Calculated properties

According to DFT (r2SCAN), monoclinic TlBSe3 (Cc) (remark: without LO-TO splitting) has a top zone-centre optical mode of 660 cm⁻¹.

According to DFT (r2SCAN), hexagonal AuCoS2 (P6_3/mmc) (remark: without LO-TO splitting) has a top zone-centre optical mode of 437 cm⁻¹.